First-principles data

CaTa2O6 [C2/m] by MACE-MPA-0 (machine-learned potential) (remark: without LO-TO splitting) → ω_max(Γ) 810 cm^-1